{"formula": "TaFeCaPbO6", "sg": "F-43m, no. 216", "case": "at p = 9 GPa", "xc": "PET-OMat-S (machine-learned potential)", "volume [Å³ per atom]": 12}